PBEsol on r2SCAN+rVV10 geometries run on a shorted capacitor of polar (Pca21) Hf0.5Zr0.5O2 (001) between Si-ended CoSi2(001) electrodes, 8 cation planes thick, ordered alloy, fluorite-type CoSi2 strained to fit the film, abrupt single-domain model, polarization counted from cubic fluorite, with 1 O added for each outermost cation at its top interface, polarized toward the top interface (remark: not checked against measurements; the electrode is strained by up to 5.1%; an electrode reconstructed; includes any change in the interface's reconstruction) finished: energy change from the stoichiometric interface (relative to O2 at 0 K, uncorrected) = -4.26 eV per O added